First-principles data

PBEsol predicts that Y2WMo (space group P4mm) has a compression modulus of 83 GPa.